DFT results

## Fr2RbBiH5F [I4mm]
DFT-PBEsol results
remark: doubtful: the cell and its end members may not have kept one structure
energy relative to the composition-weighted average of Fr2RbBiF6 and Fr2RbBiH6 in their Fm-3m forms: -12.65 meV atom⁻¹

## Fr2RbBiH2F4 [I4/mmm]
DFT (r2SCAN) results
remark: doubtful: the cell and its end members may not have kept one structure
energy relative to the composition-weighted average of Fr2RbBiF6 and Fr2RbBiH6 in their Fm-3m forms: 28.04 meV atom⁻¹

## Fr2RbBiH3F3 [Fmm2]
HSE12 results
remark: doubtful: the cell and its end members may not have kept one structure
energy relative to the composition-weighted average of Fr2RbBiF6 and Fr2RbBiH6 in their Fm-3m forms: 6.977 meV atom⁻¹